LiFeSnO4 (Pnma): theory against experiment

Density: calculated: r2SCAN+U 5.12 g/cm³ | expt.: 5.32 g/cm³ (ramsdellite, powder, high-temperature form)